First-principles data

[r²SCAN] rutile PtO₂: mean Bader effective charge Q_B of Pt = 1.75 e, mean Bader effective charge Q_B of O = -0.87 e
[r²SCAN+U shifted to the HSE06 gap] CsMn(PO₄)₂ [#12]: calculated absorption edge offset above E_g = 0.00 eV, E_onset (direct absorption, α = 10/μm) = 0.34 eV, direct absorption coefficient at 589 nm = 3.5 per μm, η_max of an ideal 0.5 μm thick solar cell (direct transitions only) = 3.9 %